Calculated properties

Co4P4Te3Se [Pc] was studied in LDA+U (remark: doubtful: it includes the strain energy of another functional's geometry), where its ΔE_mix vs. Pbca CoPSe and Pbca CoPTe equals 18.31 meV per atom.